In-site Al at the 30° P-core Shockley partial in indium phosphide (F4̄3m) (Burgers vector 1/6⟨112⟩, line along ⟨110⟩, glide plane (111), core structure: glide set, with its core atoms paired along the line, one defect per 16.7 Å of line) was studied in DFT (r2SCAN) (remark: this method missed its lab check in Si), where its binding energy to the dislocation in charge state 0 (positive = attractive) equals 0.15 eV. Within DFT (r2SCAN), Ga-site Cd at the 30° As-core Shockley partial in gallium arsenide (F4̄3m) (Burgers vector 1/6⟨112⟩, line along ⟨110⟩, glide plane (111), core structure: glide set, with its core atoms paired along the line, one defect per 16.0 Å of line) (remark: this method missed its lab check in Si; includes the potential of a charged line, which depends on the cell) is found to have a dislocation binding energy for a Fermi level 0.1 eV above the valence band maximum, positive if attractive of 0.55 eV and a dislocation binding energy for a Fermi level 0.65 eV above the valence band maximum, positive if attractive of 0.55 eV. Within dielectric-dependent r²SCAN hybrid on r²SCAN geometries, Al interstitial at the 90° Shockley partial dislocation in silicon (Fd3̄m) (Burgers vector 1/6⟨112⟩, line along ⟨110⟩, glide plane (111), core structure: glide set, with the single-period reconstruction, one defect per 15.4 Å of line) (remark: the same calculation in r2SCAN missed its lab check; the clean core has a lower form, which was corrected for) is found to have a binding energy to the dislocation in charge state +1 (positive = attractive) of 0.95 eV. Within DFT (r2SCAN), Ge on Si's site at the Si core of the basal 30° Shockley partial in SiC (P63mc) (4H polytype, Burgers vector 1/3⟨1-100⟩, line along ⟨11-20⟩, glide plane (0001), core structure: glide set, with its core atoms paired along the line, one defect per 12.3 Å of line) (remark: this method missed its lab check in Si) is found to have a dislocation binding energy for a Fermi level 0.44 eV above the valence band maximum, positive if attractive of 0.16 eV and a dislocation binding energy for a Fermi level 2.44 eV above the valence band maximum, positive if attractive of 0.16 eV. Within HSE06 on r²SCAN geometries, Mg substituting for Ga at an a-type threading edge dislocation (TED) in gallium nitride (P6₃mc) (Burgers vector 1/3⟨11-20⟩, line along [0001], glide plane (1-100), core structure: 8 ring, one defect per 10.4 Å of line) (remark: the same calculation in r2SCAN missed its lab check in Si; the clean core has a lower form, which was corrected for) is found to have a dislocation binding energy for a Fermi level 0.65 eV above the valence band maximum, positive if attractive of 1.21 eV and a dislocation binding energy for a Fermi level 2.84 eV above the valence band maximum, positive if attractive of 1.11 eV.